Computed values

PtIr5Mo2 in Amm2, niobium replacing molybdenum (Nb_Mo) (site 2 of 2), 1 of 8 replaced | DFT (r2SCAN) | density of states within about 0.4 eV of the Fermi energy 0.675 states/eV per atom
ZnRh3 in I4/mmm, neutral interstitial oxygen (O_i), calculated in a cell of 32 atoms | MS1 | density of states within about 0.4 eV of the Fermi energy 0.758 states/eV per atom
ZrScSi in P4/nmm, neutral interstitial oxygen (O_i), calculated in a cell of 24 atoms | vdW-DF3-opt2 | density of states within about 0.4 eV of the Fermi energy 0.732 states/eV per atom
211 MAX phase AlNb2C, strontium replacing niobium (Sr_Nb), 1 of 16 replaced | r2SCAN+D3(BJ)-ATM+SOC | density of states within about 0.4 eV of the Fermi energy 0.352 states/eV per atom
Ga8PtY2 in P4/mmm, neutral interstitial carbon (C_i), calculated in a cell of 44 atoms | DFT (LDA) | density of states within about 0.4 eV of the Fermi energy 0.341 states/eV per atom
CmO2 in Fm-3m, chlorine replacing oxygen (Cl_O), 1 of 16 replaced | TM (remark: doubtful) | density of states within about 0.4 eV of the Fermi energy 0.603 states/eV per atom | spin polarization ratio near the Fermi energy 100 %
beta-LiSn in I41/amd | hybrid DFT (HSE06) | density of states within about 0.4 eV of the Fermi energy 0.224 states/eV per atom
Zn2TiMg in P4/mmm | BLYP | density of states within about 0.4 eV of the Fermi energy 0.593 states/eV per atom
Ag5Pt2Ni2 in Immm | hybrid DFT (HSE06) | density of states within about 0.4 eV of the Fermi energy 0.289 states/eV per atom | spin polarization ratio near the Fermi energy -18.84 % | maximum site-projected spin moment 1.270 Bohr magnetons
Y2Cu3Zn4Al in P-4m2 | SOGGA11 | density of states within about 0.4 eV of the Fermi energy 0.537 states/eV per atom
AuAsTe in Pnma, neutral As interstitial, 24-atom cell | hybrid DFT (HSE06) | density of states within about 0.4 eV of the Fermi energy 0.234 states/eV per atom
NaSrTa2O6 in Cmmm | HSE03+SOC | density of states within about 0.4 eV of the Fermi energy 0.160 states/eV per atom
SrCo2Ga3 in Cmcm | SCAN+rVV10 | density of states within about 0.4 eV of the Fermi energy 0.682 states/eV per atom
InZn3Cu4La2 in P-4m2, neutral copper monovacancy (V_Cu) (site 2 of 3), calculated in a cell of 30 atoms | DFT (PBEsol) | density of states within about 0.4 eV of the Fermi energy 0.664 states/eV per atom
Al2CuMo5 in P-4m2 | optPBE-vdW | density of states within about 0.4 eV of the Fermi energy 0.642 states/eV per atom
HfNi4Si2 in P42/mnm, Ga substituting for Si, 1 in 8 | GAM | density of states within about 0.4 eV of the Fermi energy 0.760 states/eV per atom
Cs4TlBi3 in Pmm2 | rMS-RPBEl | density of states within about 0.4 eV of the Fermi energy 0.424 states/eV per atom
Ni2PtFe2 in P4mm, aluminum replacing nickel (Al_Ni) (site 1 of 4), 25% Al doping | DFT (r2SCAN) | density of states within about 0.4 eV of the Fermi energy 0.751 states/eV per atom | spin polarization ratio near the Fermi energy -52.69 % | total spin magnetic moment of the cell 13.87 Bohr magnetons | maximum site-projected spin moment 3.208 Bohr magnetons
Al3CoRu2 in P-3m1, silver replacing ruthenium (Ag_Ru), 1 of 12 replaced | r2SCAN+rVV10 | density of states within about 0.4 eV of the Fermi energy 0.524 states/eV per atom
TiZrSe4 in P2/m, lithium replacing titanium (Li_Ti), 1 of 4 replaced | HSE06+D3(BJ) (remark: doubtful: this method may have relaxed the cell to another structure than the given one) | density of states within about 0.4 eV of the Fermi energy 0.205 states/eV per atom
Al11Re4 in P-1, germanium replacing aluminum (Ge_Al) (site 2 of 6), 9.09% Ge doping | BEEF-vdW | density of states within about 0.4 eV of the Fermi energy 0.137 states/eV per atom
Ge3Si2C in P3m1, neutral germanium-on-carbon antisite defect (Ge_C), calculated in a cell of 54 atoms | DFT (LDA) | density of states within about 0.4 eV of the Fermi energy 0.121 states/eV per atom
BaCa3Pd8 in P3m1, Y substituting for Ca (next to 4 Ca and 12 Pd), 1 in 9 | OFR2 | density of states within about 0.4 eV of the Fermi energy 0.417 states/eV per atom
NiCo4Si10 in I4/mmm, iridium replacing cobalt (Ir_Co) (site 2 of 2), 6.25% Ir doping | DFT (PBEsol) | density of states within about 0.4 eV of the Fermi energy 0.294 states/eV per atom
Ga9Fe2La in P6/mmm, neutral native gallium interstitial (Ga_i), calculated in a cell of 24 atoms | WC | density of states within about 0.4 eV of the Fermi energy 0.354 states/eV per atom
Zr4O in R-3, Cl substituting for O (site 1 of 2), 1 in 6 | DFT (LDA) | density of states within about 0.4 eV of the Fermi energy 0.753 states/eV per atom
CuInHfO4 in Pmc21, La substituting for Hf, 1 in 4 | DFT (r2SCAN) | density of states within about 0.4 eV of the Fermi energy 0.172 states/eV per atom
Pd5SnGe in P4/mmm, neutral Pd vacancy (12-fold site), 28-atom cell | hybrid DFT (HSE06) | density of states within about 0.4 eV of the Fermi energy 0.205 states/eV per atom
δ-SnAu in P6_3/mmc, iron replacing gold (Fe_Au), 1 of 16 replaced | hybrid DFT (HSE06) | density of states within about 0.4 eV of the Fermi energy 0.282 states/eV per atom | spin polarization ratio near the Fermi energy -4.21 % | total spin magnetic moment of the cell 2.962 Bohr magnetons | maximum site-projected spin moment 3.119 Bohr magnetons
Co7P4 in P-6m2 | DFT (PBEsol) | density of states within about 0.4 eV of the Fermi energy 1.008 states/eV per atom | spin polarization ratio near the Fermi energy -25.09 % | maximum site-projected spin moment 0.843 Bohr magnetons
SnZrS2Te2 in P3m1 | r2SCAN+rVV10 | density of states within about 0.4 eV of the Fermi energy 0.313 states/eV per atom
Ru3Ta2La in P4/mmm | DFT (r2SCAN) | density of states within about 0.4 eV of the Fermi energy 0.555 states/eV per atom